crystal; case; theory; remark; result
amorphous organosilica (SiCOH) with a quarter of its siloxane linkages replaced by Si-CH2-Si (represented by Si32C16O48H32); reaction Si-C + H2S → Si-SH + H-C of one molecule with one Si-C bond, transition state for one representative 1.85 Å Si–C bond, attacked Si coordinated by 2 O and 2 C, leaving C by 2 H and 2 Si at 110°, 110° and 111° to that bond; r2SCAN+rVV10; the glass is a bond-switching model; "atoms-in-molecules (AIM) charge on the Si undergoing attack 2.95 e; Bader charge q(C) of the leaving atom -1.18 e; Bader charge of the molecule-derived S -0.55 e; AIM charge on the hydrogen atom being transferred 0.10 e"
amorphous SiOCN with 11% H (modelled as Si40O40N18C10H14); reaction Si-O + HBr → Si-Br + H-O of one molecule with one Si-O bond, at one 1.64 Å bond picked as typical, with the attacked Si bonded to 2 O and 2 C, and the leaving O to 2 Si at an angle of 120° to the bond, at the transition state; r2SCAN+rVV10; "the glass is a bond-switching model; a higher saddle may lie on the way"; "atoms-in-molecules (AIM) charge on the Si undergoing attack 2.76 e; Bader charge q(O) of the leaving atom -1.47 e; Bader charge of the molecule-derived Br -0.62 e; AIM charge on the hydrogen atom being transferred 0.63 e"
Si4O5N2 glass; reaction Si-N + HBr → Si-Br + H-N of one molecule with one Si-N bond, at one 1.75 Å bond picked for a low product, with the attacked Si bonded to 2 O and 2 N, and the leaving N to 3 Si at angles of 88° and 137° to the bond, in the product; r2SCAN+rVV10; a learned potential made the glass; "atoms-in-molecules (AIM) charge on the Si undergoing attack 3.07 e; Bader charge q(N) of the leaving atom -2.00 e; Bader charge of the molecule-derived Br -0.68 e; AIM charge on the hydrogen atom being transferred 0.46 e"
amorphous SiC:H dielectric whose H atomic fraction is 42% (represented by Si40C44H60); reaction Si-C + H2S → Si-SH + H-C of one molecule with one Si-C bond, a single representative Si–C bond, 1.9 Å, whose attacked Si has 4 C nearest neighbours and whose leaving C has 2 H and 2 Si at angles of 106°, 108° and 109° to it, after the reaction step; r2SCAN+rVV10; the glass is a bond-switching model; "atoms-in-molecules (AIM) charge on the Si undergoing attack 2.64 e; Bader charge q(C) of the leaving atom -0.72 e; Bader charge of the molecule-derived S -0.60 e; AIM charge on the hydrogen atom being transferred 0.05 e"
amorphous Si:H at 10 at.% H concentration (cell composition H12Si108); reaction Si-H + HCl → Si-Cl + H2 of one molecule with one Si-H bond, at one 1.5 Å bond picked as typical, with the attacked Si bonded to H at 1.50, Si at 2.38, Si at 2.39 and Si at 2.41 Å, and the leaving H to 1 Si, with the molecule beside it, before it reacts; r2SCAN+rVV10; a learned potential made the glass; "atoms-in-molecules (AIM) charge on the Si undergoing attack 0.46 e; Bader charge q(H) of the leaving atom -0.63 e; Bader charge of the molecule-derived Cl -0.42 e; AIM charge on the hydrogen atom being transferred 0.32 e"
hydrogenated amorphous silicon carbonitride (a-SiCN:H, 21 at.% H, Si46N32C26H28 cell); reaction Si-N + H2 → Si-H + H-N of one molecule with one Si-N bond, at one 1.81 Å bond picked as typical, with the attacked Si bonded to 3 N and 1 C, and the leaving N to 3 Si at angles of 113° and 121° to the bond, in the product; r2SCAN+rVV10; "the glass is a bond-switching model; other bonds change too"; "atoms-in-molecules (AIM) charge on the Si undergoing attack 2.94 e; Bader charge q(N) of the leaving atom -1.96 e; Bader charge of the molecule-derived attacking H -0.68 e; AIM charge on the hydrogen atom being transferred 0.43 e"
SiCO glass without hydrogen (carbon content 9 at.%, represented by Si42C10O64); reaction Si-C + HCl → Si-Cl + H-C of one molecule with one Si-C bond, at one 1.89 Å bond picked as typical, with the attacked Si bonded to 2 O and 2 C, and the leaving C to 4 Si at angles of 84°, 103° and 112° to the bond, with the molecule beside it, before it reacts; r2SCAN+rVV10; the glass is a bond-switching model; "atoms-in-molecules (AIM) charge on the Si undergoing attack 3.03 e; Bader charge q(C) of the leaving atom -2.69 e; Bader charge of the molecule-derived Cl -0.41 e; AIM charge on the hydrogen atom being transferred 0.40 e"
La2Si2O7 glass; reaction Si-O + HF → Si-F + H-O of one molecule with one Si-O bond, at one 1.61 Å bond picked for a low transition state, with the attacked Si bonded to 4 O, and the leaving O to 1 Si and 2 La at angles of 121° and 125° to the bond, with the molecule beside it, before it reacts; r2SCAN+rVV10; "a learned potential made the glass; other bonds change too"; "atoms-in-molecules (AIM) charge on the Si undergoing attack 3.21 e; Bader charge q(O) of the leaving atom -1.53 e; Bader charge of the molecule-derived F -0.81 e; AIM charge on the hydrogen atom being transferred 0.70 e"
densified amorphous SiO2 network; reaction Si-O + HCl → Si-Cl + H-O of one molecule with one Si-O bond, precursor state, intact molecule beside a representative 1.63 Å bond in a 124° Si–O–Si bridge, target Si bound to 4 O, departing O to 2 Si; r2SCAN+rVV10; the glass is a bond-switching model; "atoms-in-molecules (AIM) charge on the Si undergoing attack 3.24 e; Bader charge q(O) of the leaving atom -1.64 e; Bader charge of the molecule-derived Cl -0.36 e; AIM charge on the hydrogen atom being transferred 0.36 e"
borosilicate glass with four B to 15 Si (modelled as Si30B8O72); reaction Si-O + HCl → Si-Cl + H-O of one molecule with one Si-O bond, at one 1.62 Å bond picked for a low transition state, with the attacked Si bonded to 4 O, and the leaving O to 2 Si at an angle of 127° to the bond, with the molecule beside it, before it reacts; r2SCAN+rVV10; the glass is a bond-switching model; "atoms-in-molecules (AIM) charge on the Si undergoing attack 3.26 e; Bader charge q(O) of the leaving atom -1.63 e; Bader charge of the molecule-derived Cl -0.36 e; AIM charge on the hydrogen atom being transferred 0.35 e"
amorphous Hf2Si2O5N2; reaction Si-O + NH3 → Si-NH2 + H-O of one molecule with one Si-O bond, at one 1.65 Å bond picked as typical, with the attacked Si bonded to 2 O and 2 N, and the leaving O to 1 Si and 2 Hf at angles of 85° and 133° to the bond, at the transition state; r2SCAN+rVV10; "a learned potential made the glass; other bonds change too; the highest of 2 saddles; a higher saddle may lie on the way"; "atoms-in-molecules (AIM) charge on the Si undergoing attack 3.12 e; Bader charge q(O) of the leaving atom -1.45 e; Bader charge of the molecule-derived N -1.35 e; AIM charge on the hydrogen atom being transferred 0.67 e"
Si2N2O glass; reaction Si-O + H2S → Si-SH + H-O of one molecule with one Si-O bond, precursor complex at one typical site, r(Si–O) = 1.64 Å, first shell of attacked Si: 1 O + 3 N, of leaving O: 2 Si, θ(Si–O–Si) = 133°; r2SCAN+rVV10; "a learned potential made the glass; other bonds change too"; "atoms-in-molecules (AIM) charge on the Si undergoing attack 3.12 e; Bader charge q(O) of the leaving atom -1.65 e; Bader charge of the molecule-derived S -0.07 e; AIM charge on the hydrogen atom being transferred 0.06 e"